Zn2MgAsClI2 (Pm) by vdW-DF-C09 => V/N 28 Å3/atom
AlInMn2 (P4/mmm) by PET-OMat-S (machine-learned potential) => V/N 15 Å3/atom
LiAgGa2Se4 (I-42m) by BEEF-vdW => V/N 25 Å3/atom
HfMoSi2C4 (P3m1) by DFT (r2SCAN) => V/N 12 Å3/atom
Sr3BN3 (P4/mmm) by DFT (r2SCAN) => V/N 18 Å3/atom
MgZnS2 (Cm) by DFT (PBEsol) => V/N 21 Å3/atom
CdHg5S2Se4 (P1) by Stillinger-Weber (force field) => V/N 27 Å3/atom
CaYIr4 (F-43m) by DFT (r2SCAN) => V/N 18 Å3/atom
Ta2S5 (Cmmm) by SCAN+rVV10 => V/N 24 Å3/atom
Ti2Mo2C3 (I4/mmm) by DFT (r2SCAN) => V/N 11 Å3/atom
AgGaBr4 (C2) by r²SCAN+D4 => V/N 32 Å3/atom
BiAsSe (C2/m) by BEEF-vdW => V/N 30 Å3/atom